x-Ca2SiO4 (P2_1/c) / r2SCAN / formation energy -3.3 eV/atom; vs measured: Ca2SiO4 (β, P21/c): formation enthalpy = -551.5 kcal/mol (298 K)
orthorhombic Ca2Pd2Sb (Fdd2), (010) facet / r2SCAN / E_vac − E_F 3.3 eV